Computed values

transition-state theory on r2SCAN+rVV10 gives the reaction O-H* + Ru(EtCp)2 → O-Ru(EtCp)* + EtCpH (Ru(EtCp)2 = bis(ethylcyclopentadienyl)ruthenium) at a full inhibitor layer of bis(dimethylamino)dimethylsilane (bound by SiMe2(NMe2)2 + H* → SiC4H12N* + C2H7N; 2.1 per nm²), less one molecule per cell, on amorphous SiO2 with 4.1 OH per 100 Å² of surface (supercell area 1.45 nm², p_gas = 10 Pa) (remark: not checked against measurements; one patch of a glass that a learned potential made; the reference layer relaxed to a lower form; the slab has a lower form; with estimated vibrations) a log10 of the first-order rate constant for desorption of the gaseous product in s⁻¹ at 250 °C of 3.5 and a log10 γ (γ = reaction probability per collision) at 250 °C of -23.3.